Computed values

1. monoclinic Be$_{3}$AlV$_{2}$O$_{8}$ in P2$_{1}$/m, monoclinic: r2SCAN+U volumetric mass density 3.95 g/cc
2. cubic Rb$_{3}$OI in Pm$\bar{3}$m, cubic: AFQMC on the volume (against r2SCAN) relative AFQMC correction to the equilibrium volume -1.8 %
3. monoclinic SiTeSe in P2$_{1}$/c, monoclinic: r2SCAN+rVV10 volumetric mass density 3.95 g/cc, energy relative to the most stable decomposition products 23 meV per atom, cohesive energy 3.61 eV per atom
4. triclinic Sr$_{4}$Ca$_{4}$Ti$_{3}$Ge$_{5}$O$_{24}$ in P1, triclinic: HSE theoretical smallest direct gap 4.40 eV, theoretical band gap with SOC 4.39 eV
5. hexagonal ThCoSn in P$\bar{6}$2m, hexagonal: PBEsol with the coupling to phonons γ 1.99 mJ/(mol K²)
6. tetragonal PbV$_{4}$O$_{9}$ in P4/n, tetragonal: r2SCAN+U maximal altermagnetic spin-splitting energy 0.04 eV, average altermagnetic (AM) splitting of opposite-spin bands 0.010 eV, energy of the lowest non-altermagnetic order relative to the lowest altermagnetic order 0.0 meV per magnetic atom
7. monoclinic ordered NiCoSe$_{0.5}$S$_{3.5}$ in Pm, monoclinic: r²SCAN maximum local moment m$_{max}$ 1.37 μB, net magnetization 0.38 T, spin polarization ratio at the Fermi energy (absolute value) 99 %, FM stabilisation energy against the most favourable competing order 8 meV per magnetic atom
8. WNiBe in Pnma, (013) surface, no spin: r²SCAN work function 4.79 eV
9. orthorhombic TlPd$_{2}$TiO$_{5}$ in Cmmm, orthorhombic: r²SCAN (remark: the magnetic order is undecided) maximum local moment m$_{max}$ 0.11 μB, net magnetization 0.01 T, spin polarization ratio at the Fermi energy (absolute value) 10 %, FM stabilisation energy against the most favourable competing order 0.0 meV per magnetic atom
10. monoclinic SrCeMnCrO$_{6}$ in P2$_{1}$, monoclinic: r2SCAN+U formation energy -2.87 eV per atom
11. tetragonal MnPdBe in P4/mmm, tetragonal: r²SCAN cell volume per atom 12.4 Å³/atom
12. rhombohedral NiAl$_{3}$Ge in R3m, rhombohedral: r²SCAN volumetric mass density 4.27 g/cc, cohesive energy 4.18 eV per atom, DOS(E$_{F}$) 0.181 per eV per atom
13. ZnAu2SiS4 in I-4: HSE06 with spin-orbit coupling minimum direct gap minus fundamental gap from HSE06 with spin-orbit coupling 0.05 eV, HSE06 energy gap without minus with spin-orbit interaction 0.11 eV
14. tetragonal Ta$_{2}$RhZn in P4/nmm, tetragonal, ISPIN = 1: r²SCAN cell volume per atom 15.8 Å³/atom
15. tetragonal CaLaNiN$_{2}$ in I4mm, tetragonal: GGA-PBEsol bulk modulus K 102 GPa
16. monoclinic ordered CaFeAs$_{1.5}$P$_{0.5}$ in Pm, monoclinic: r²SCAN volumetric mass density 4.76 g/cc, energy relative to the most stable decomposition products 28 meV per atom, cohesive energy 3.96 eV per atom, DOS(E$_{F}$) 0.03 per eV per atom
17. trigonal GaTi$_{3}$N$_{4}$ in P3m1, trigonal: r²SCAN cell volume per atom 9.9 Å³/atom
18. orthorhombic BiGeRuO$_{7}$ in C222$_{1}$, orthorhombic: r2SCAN+rVV10 cell volume per atom 13.2 Å³/atom
19. trigonal Co$_{3}$Ni$_{3}$C in P$\bar{3}$m1, trigonal: r²SCAN (remark: the magnetic order is undecided) magnetic moment per atom 1.11 μB/atom
20. monoclinic Cu$_{2}$NbSbO$_{6}$ in C2/m, monoclinic: SCAN volumetric mass density 5.34 g/cc
21. MgSc2NbO5N in P1: HSE theoretical smallest direct gap 4.66 eV, theoretical band gap with SOC 4.52 eV
22. tetragonal ordered Sn$_{0.5}$Si$_{0.5}$O$_{2}$ in P$\bar{4}$2$_{1}$m, tetragonal: r2SCAN+rVV10 volumetric mass density 5.98 g/cc, energy relative to the most stable decomposition products 162 meV per atom, cohesive energy 5.62 eV per atom
23. orthorhombic Ga$_{2}$O$_{3}$ in Pnma, orthorhombic, ISPIN = 1: r2SCAN+rVV10 formation energy -2.06 eV per atom [lab value: Ga2O3 (C2/m): formation enthalpy -1089 kJ/mol (298.15 K)]
24. tetragonal Co$_{5}$Ga$_{8}$(101) slab in P4/mmm, tetragonal: r²SCAN E$_{surf}$ 1.36 J/m^2
25. orthorhombic TeO$_{3}$(111) slab in Fddd, orthorhombic: r²SCAN E$_{surf}$ 0.48 J/m^2
26. Na2SnTe2S in Cmc21, (110) surface: r2SCAN+rVV10 E$_{surf}$ 0.24 J/m^2
27. tetragonal Fe$_{5}$OsAl$_{2}$ in P$\bar{4}$m2, tetragonal: r²SCAN elastic shear modulus 49 GPa, tensile modulus 136 GPa
28. BaPdIn4 in Cmcm: the RPA on formation and cohesion (on r2SCAN's orbitals) RPA cohesive energy 3.06 eV per atom
29. trigonal Nb$_{2}$V$_{4}$O$_{9}$(0001) slab in P$\bar{3}$c1, trigonal: r²SCAN E$_{surf}$ 1.58 J/m^2
30. monoclinic Ti$_{9}$In$_{3}$O$_{2}$ in C2/m, monoclinic: r²SCAN cell volume per atom 15.7 Å³/atom
31. monoclinic PtVSbS$_{6}$ in P2$_{1}$/m, monoclinic: r2SCAN+rVV10 volumetric mass density 5.08 g/cc, energy relative to the most stable decomposition products 17 meV per atom, cohesive energy 4.17 eV per atom
32. Nb15Al3Sn2 in R-3: r²SCAN elastic shear modulus 30 GPa, tensile modulus 85 GPa